crystal & case & theory & density of states within about 0.2 eV of the Fermi level [states/eV per atom] \\
\hline
VTi$_3$ & (110) slab, thickness ~11 Å, Ta replacing the outermost Ti atoms & DFT-HSE06 & 1.040 \\